DFT results

PBEsol run on orthorhombic WTaGe4 (Cmmm, orthorhombic), (100) surface, 7.1 Å thick layer finished: density of states within about 0.2 eV of the Fermi energy = 0.746 states/eV per atom